First-principles data

hydroxylated monoclinic ZrO2(-111), with 2.3 terminal OH, 2.3 bridging OH and 2.3 H2O per nm², C atom (in C9H24HfN3; bonded to 3 H and N; one of 3 alike) of the adsorbed product of the step O-H* + Hf(NEtMe)4 → O-Hf(NEtMe)3* + HNEtMe, coverage 0.75 per nm² | r²SCAN ΔSCF on r²SCAN+rVV10 geometries (remark: not checked against measurements; the product may have lower forms) | core-level shift of C 1s, referenced to C bonded to 3 H and N in isolated Hf(NEtMe)4, mean of 4 such atoms: -0.71 eV | initial-state contribution to the C 1s core-level binding-energy shift relative to C bonded to 3 H and N in gaseous Hf(NEtMe)4, averaged over 4 such atoms: 0.05 eV | ΔBE_final(C 1s) vs. gas-phase TEMAHf, C with 3 H and N neighbours, mean over 4 such atoms: -0.76 eV
otherwise H-passivated 4H-SiC(0001̄), reaction H2O(g) → OH* + H* (dissociative adsorption) at two neighbouring top atoms (bare C and bare C), surface cell area 0.98 nm² | transition-state theory on RPBE//r²SCAN+rVV10 (remark: r2SCAN+rVV10 missed its lab check on barriers; a lower path may exist; a spin crossing wasn't calculated; its electronic state is in doubt) | decadic logarithm of the rate per available site in 1/s, from the gas phase over the barrier, at 1 Torr and 1100 °C: 1.3 | decadic logarithm of the rate per available site in 1/s, from the gas phase over the barrier, at 1 Torr and 1350 °C: 1.7 | decadic logarithm of the rate per available site in 1/s, from the gas phase over the barrier, at 1 Torr and 1600 °C: 2.1
a-GaZnO (Ga:Zn = 1:1), Ga atom (bonded to 4 O at 1.81 to 1.92 Å) (the 3rd highest in coupling of 6 such), no defects, quench #3 | LAK on r²SCAN geometries (remark: such values missed their lab check; a learned potential made the glass) | ⁷¹Ga QCC (C_Q): -12.3 MHz
amorphous oxide with a metal composition of In:Ga:Zn = 5:1:6, In atom (bonded to 5 O at 2.09 to 2.36 Å), no defects, quench #6 | LAK on r²SCAN geometries (remark: such values missed their lab check, which had only other elements; a learned potential made the glass) | C_Q(¹¹⁵In): -187 MHz
rhombohedral lanthanum aluminate, substitutional nitrogen impurity at the oxygen site adjacent to an aluminum-site vacancy, charge +2, C1 symmetry, local vibrational mode: the highest of 3 found about its light atoms | RPBE at r²SCAN's lattice (remark: its lab check passed, but had no case like this) | ν_harm: 1201 cm^-1
sinoite (disilicon dinitride oxide), substitutional fluorine impurity at the oxygen site adjacent to nitrogen on the oxygen site, charge-state-specific ground-state geometry | DD-r²SCAN (remark: not checked against measurements) | (1+/0) donor level above the valence band: 2.41 eV | shift per unit pressure of the (+1/0) defect level measured from the valence band edge, ET − EV: 9 meV/GPa | d[EC − ε(+1/0)]/dP: 55 meV/GPa
WN [Pm-3m], Ga on N's site, rich limits set by the pure elements or spontaneous vacancies, ignoring other compounds | optB86b-vdW on r²SCAN geometries (remark: not checked against measurements) | dissolution energy of Ga from bulk Ga (W-rich): 2.64 eV | dissolution energy of Ga from bulk Ga (N-rich): 3.72 eV
F-terminated Si(100)-(2×1) (one F per dimer atom), O atom (in C5H2F6O2; bonded to H and C; donating an H bond to O) of reacted hexafluoroacetylacetone (enol) (inserted into a surface Si-Si bond), adsorbed at an areal density of 0.85/nm² | r²SCAN ΔSCF on r²SCAN+rVV10 geometries (remark: not checked against measurements; other products may be lower) | O 1s binding energy shift referenced to the O bonded to H and C in gas-phase Hhfac: -1.16 eV | initial-state part of the O 1s shift (relative to O bonded to H and C in gaseous Hhfac): -0.04 eV | final-state (screening) part of the O 1s shift (relative to O bonded to H and C in gaseous Hhfac): -1.12 eV
otherwise uncovered (101̄0) surface of GaN, reaction H* + H* → H2(g) (recombinative desorption) at two bonded surface atoms (B-H and N-H), surface cell area 1.32 nm² | transition-state theory on rev-vdW-DF2//r²SCAN+rVV10 (remark: r2SCAN+rVV10 missed its lab check on barriers) | log10 of the rate constant in s⁻¹ at 700 °C: 3.9 | log10 of the rate constant in s⁻¹ at 900 °C: 5.5 | log10 of the rate constant in s⁻¹ at 1100 °C: 6.7
aqueous Si–N hydrolysis (cluster: Si(NH₂)₃-NHBH₂, model for: SiBN, reagent: H2O, assisting species: H₃PO₄), extra explicit waters: 3, etchant: 1 M, mechanism: associative | r²SCAN-D4/SMD//B3LYP-D4 (remark: this method missed its lab check; probably overstates the barrier, as another protonated group would leave first; ωB97M-V's Si-N barriers are far below those from measured etch rates) | activation free energy at 25 °C (largest rise from the reactants or any earlier minimum, on or off the pathway): 94.3 kJ/mol | log10 of the pseudo-first-order Eyring rate constant per bond in s⁻¹ at 25 °C and 1 mol/L etchant: -3.7
amorphous phase of GeSe, reaction Ge-Se + NH3 → Ge-NH2 + H-Se of one molecule with one Ge-Se bond, site-averaged over 3 representative bonds | r²SCAN on r²SCAN+rVV10 geometries (remark: barely checked against measurements; a learned potential made the glass; probably about 0.2 eV too low, to judge by coupled cluster on molecules; many such bonds gave no path; at some sites the attacked bond doesn't fully break; a higher saddle may lie on the way; at some sites a higher saddle may lie on the way; at some sites it includes the molecule's move from another atom, where it may react more easily) | barrier height from the molecule's lowest-energy configuration adjacent to the bond: 1.58 eV
gaseous InCl2(OH2), name: aquadichloroindium | G0W0@ωB97X-D3(BJ)//ωB97X-D3(BJ) (remark: not checked against measurements) | IE of occupied level 7, numbered from the top with degenerate levels merged: 13.0 eV | IE of occupied level 8, numbered from the top with degenerate levels merged: 13.5 eV | IE of occupied level 9, numbered from the top with degenerate levels merged: 15.1 eV | IE of occupied level 10, numbered from the top with degenerate levels merged: 16.7 eV | IE of occupied level 11, numbered from the top with degenerate levels merged: 20.5 eV | IE of occupied level 12, numbered from the top with degenerate levels merged: 23.9 eV
wurtzite aluminum nitride [P6₃mc], substitutional titanium impurity at the aluminum site adjacent to a substitutional zinc impurity at the aluminum site, charge -1, spin 1/2, about Cs symmetry, nucleus: Al with 4 N at 1.84 to 1.90 Å, 3.12 Å from the atom with the most spin, mean of 2 alike | DD-PBE0 on HSE06 geometries (remark: the isotropic part lacks core polarization) | ²⁷Al Fermi contact coupling A_iso: 6.18 MHz | ²⁷Al anisotropic hyperfine constant b (A∥ = a + 2b): 0.87 MHz
amorphous In-Zn oxide (In:Zn = 5:1), O atom (bonded to 2 In and 2 Zn; to 1 In and 2 Zn without the defect; 3.96 Å from the defect) at an O vacancy holding one H (charge +1; as H on metal; the missing O was bonded to 4 In; nearest metals In at 2.0 Å, In at 2.3 Å, In at 2.5 Å, In at 2.9 Å and Zn at 3.4 Å) | HSE06 on r²SCAN geometries (remark: such values missed their lab check; a learned potential made the glass) | ¹⁷O QCC (C_Q): -1.59 MHz
gaseous Co(C2Me2)(CO)2(NO), name: (2-butyne)dicarbonyl(nitrosyl)cobalt | B2GP-PLYP-D3(BJ)//ωB97X-D3(BJ) (remark: not checked against measurements; the double hybrid and the other functionals disagree; spin-contaminated) | vertical electron affinity (VEA): -0.62 eV
a-GaZnO (Ga:Zn = 1:5), H atom (neighbours Zn at 1.67 Å (which has 2 O), Ga at 1.79 Å (4 O); nearest O at 2.55 and 2.56 Å) at an O vacancy with one H 2.5 Å away (charge -1; as H on metal; the missing O was bonded to 1 Ga and 3 Zn; the metals nearest to the vacant site are Ga at 1.6 Å, Zn at 1.6 Å, Zn at 1.7 Å, Zn at 2.5 Å and Ga at 3.2 Å) | HSE06 on r²SCAN geometries (remark: such values missed their lab check, which had only other elements; a learned potential made the glass; metals trap two of the electrons, and in HSE06 such forms are almost never as stable as charge +1) | NQCC C_Q for ²H: 0.072 MHz | asymmetry parameter η of the electric field gradient tensor: 0.24
boundary diffusion of Al along the commensurate (coincidence) Ir(111)/3C-SiC(111) interface, Si termination, commensurate 4:3 interface supercell, rotated 30°, SiC strained 1.9%/1.9% | DFT-PBEsol (remark: the same calculation in r2SCAN missed its lab check; an idealized interface) | [1̄01] diffusion activation energy, migration plus any defect formation: 4.34 eV | [12̄1] diffusion activation energy, migration plus any defect formation: 4.34 eV | change in diffusion activation energy from bulk to boundary (direction of lowest activation energy): -0.10 eV | Qgb,min − Q_bulk + E_seg: -0.39 eV
Nb in place of one Ru atom 0.7 Å below the Ru(10-10) surface | BEEF-vdW on rescaled rev-vdW-DF2 geometries (remark: the same calculation in rev-vdW-DF2 missed its lab check on pure metals) | E_sub (Nb replacing Ru, solid Nb and Ru as references): -1.01 eV | impurity segregation energy, E(this site) − E(same site type 4.6 Å deep): -0.38 eV
cubic Y2O3 [Ia-3], Ca on Y's site next to Hf on Y's site, in its lowest form at each charge | hybrid DFT (HSE06) (remark: not checked against measurements) | relaxation volume at charge -1, Fermi level at the top of the valence band: -2.4 Å³ | Ω_rel for q = -1 with EF at the conduction-band minimum: -7.0 Å³
β-gallium oxide, substitutional iron impurity at the gallium site adjacent to a substitutional zinc impurity at the gallium site, charge-state-specific ground-state geometry | DD-r²SCAN (remark: not checked against measurements) | relaxation volume at charge -1, Fermi level at the top of the valence band: 4.8 Å³ | Ω_rel for q = -1 with EF at the conduction-band minimum: -2.4 Å³
Rh (rhodium) [Fm3̄m], substitutional Bi on the Rh site at the 1/2⟨110⟩ edge dislocation, b = 1/2⟨110⟩, line direction ⟨112⟩, slip plane (111), defect spacing of 9.3 Å along the line | r²SCAN on PBEsol geometries (remark: this method missed its lab check in other metals) | binding energy to the dislocation (positive = attractive): 1.01 eV
a-InGaO (In:Ga = 1:2), In atom (neighbours O at 2.02, 2.10, 2.10 and 2.55 Å; H at 1.84 Å; nearest metal Ga at 2.99 Å; 1.84 Å from the defect) at an O vacancy holding one H (charge 0; as H on metal; the missing O was bonded to 2 In and 2 Ga; nearest metals Ga at 1.8 Å, In at 2.0 Å, In at 2.3 Å, Ga at 2.5 Å and Ga at 3.7 Å) | LAK on r²SCAN geometries (remark: a learned potential made the glass; it may ionize in a larger cell; this form is never the stable one in HSE06) | s contribution to the local spin moment in the PAW sphere: 0.007 electrons | on-site p spin magnetisation within the PAW radius: 0.016 electrons | atomic d spin population ρd within the PAW radius: 0.004 electrons
Co2Si [Pnma], antisite disorder, long-range order parameter 0.51, where 1 is ordered and 0 random, begun with parallel moments | DFT-PBEsol (remark: a cell changed shape, which a film might not allow) | typical nearest-neighbor distance d(Si–Si): 2.51 Å | typical separation of Si from its nearest Co neighbour: 2.28 Å | typical nearest-neighbor distance d(Co–Co): 2.40 Å
(0001) face of bare cobalt, ordered monolayer of the carboxylic acid C12H22O2 (R-COOH → RCOO* + ½ H2, R = undec-10-enyl), Γ = 3.81 molecules nm⁻², 1/cell | optB88-vdW on rev-vdW-DF2 geometries (remark: not checked against measurements; noisy by about 0.05 eV) | bare-substrate work function: 5.23 eV
InGaZnO₄ (amorphous), O atom (bonded to 2 In and 1 Ga; 3.88 Å from the defect) at an O vacancy holding one H (charge -1; as H on metal; the missing O was bonded to 2 In, 1 Ga and 1 Zn; nearest metals In at 1.8 Å, Zn at 1.9 Å, Ga at 2.3 Å, In at 2.6 Å and Zn at 3.0 Å) | HSE06 on r²SCAN geometries (remark: such values missed their lab check; a learned potential made the glass; it may ionize in a larger cell; metals trap two of the electrons, and in HSE06 such forms are almost never as stable as charge +1) | ¹⁷O QCC (C_Q): 5.53 MHz
zinc-blende indium phosphide [F4̄3m], phosphorus on the indium site adjacent to phosphorus on the indium site, charge 0, atom: P with 3 In at 2.52 to 2.53 Å, 2.2 Å from the defect | r²SCAN ΔSCF (remark: such values missed their lab check, which had only other elements; one k-point can split like atoms by about 0.3 eV) | P 2p BE shift vs. pristine crystal: -0.58 eV | P 2p BE shift due to initial-state effects, relative to the perfect lattice: -0.56 eV | final-state contribution to the P 2p core-level shift relative to the perfect crystal: -0.02 eV
wurtzite AlN(0001) capacitor with short-circuited Pt(111) electrodes, 8 cation planes thick, fcc Pt strained to fit the film, abrupt single-domain model, with 1 N added for each outermost cation at its top interface, polarized toward the top interface | PBEsol on r²SCAN+rVV10 geometries (remark: not checked against measurements; an electrode reconstructed; an electrode reconstructed in the reference capacitor) | change in conduction band offset at the top electrode relative to the stoichiometric interface: -1.08 eV
NaCl-type Al₀.₇₅Sc₀.₂₅N with 4.17% Mg and 4.17% Hf substitution on the cation sublattice, fully relaxed, single Al₃₂Sc₁₂Hf₂Mg₂N₄₈ SQS | r²SCAN+rVV10 | effective number of nearest neighbors of Al: 5.9 | average bond length of Al: 2.067 Å | effective number of nearest neighbors of Sc: 5.9 | average bond length of Sc: 2.162 Å | effective number of nearest neighbors of Mg: 5.9 | average bond length of Mg: 2.174 Å
substitutional nitrogen (N_O) near the interface in an amorphous Al₂O₃-on-In₃GaZn₂O₈ stack, both layers amorphous, site in the amorphous In₃GaZn₂O₈ film, 0.1 Å off interface 1, bonds to 1 aluminum, 1 gallium and 1 indium | HISS (remark: one site in one model; the glass itself may hold the carrier; includes a wider rearrangement of the stack; not converged with the cell's size; an unsure charge correction; its depth differs with its charge; the same calculation in HSE06 missed its lab check) | (+4/+3) charge transition level above the VBM of amorphous In₃GaZn₂O₈: 2.38 eV
reaction Ir(hfac)(CO)2* → Ir(CO)2* + hfac* on Ir(211) precovered with 2.2 B per nm², 1.82 nm² cell, hfac: hexafluoroacetylacetonate | harmonic transition-state theory on r²SCAN+rVV10//rev-vdW-DF2 (remark: the same calculation in rev-vdW-DF2 missed its lab check on clean surfaces' barriers; DFT didn't follow the whole path; may be too fast, as any rise to the separated fragments isn't counted) | log10(k1/s⁻¹), forward step, T = 200 °C: 5.0 | log10(k1/s⁻¹), forward step, T = 300 °C: 6.4 | log10(k1/s⁻¹), forward step, T = 400 °C: 7.4 | log10 of the reaction probability per gas-surface collision at 300 °C: 0.0
amorphous oxide with a metal composition of In:Ga:Zn = 2:3:1, In atom (with a share of the trapped electrons; neighbours O at 2.14, 2.16, 2.17 and 2.28 Å; nearest metal In at 2.95 Å; 1.53 Å from the defect) at an O vacancy with one H 3.4 Å away (charge -1; as H on metal; the missing O was bonded to 2 In, 1 Ga and 1 Zn; the metals nearest to the vacant site are In at 1.5 Å, In at 1.8 Å, In at 2.6 Å, In at 2.8 Å and Ga at 3.4 Å) | HSE06 ΔSCF on r²SCAN geometries (remark: not checked against measurements; a learned potential made the glass; metals trap two of the electrons, and in HSE06 such forms are almost never as stable as charge +1; without the cell's charged background, about 0.2 eV higher per unit of positive charge) | core-electron binding energy shift ΔCEBE of In 3d from the In mean in the defect-free film: -0.31 eV
Ta (tantalum) [Im3̄m], Cr replacing Ta at the coherent twin interface with (112) twin plane, after in-plane rigid-body translation from the ideal configuration | DFT (r2SCAN) | magnetic moment of Cr at the site nearest the fault plane: 2.63 μB | magnetic moment of the chromium atom at a site remote from the fault plane: 2.46 μB